| formula | symmetry | system | method | result |
|---|---|---|---|---|
| Ca2Ru3O10 | C2/m, No. 12 | - | GGA-PBEsol | volume 12 A^3/atom |
| SrCa2Mg9 | R-3m | Y substituting for Ca, 1 in 8 | GGA-PBEsol | substitution energy E_sub 0.2 eV |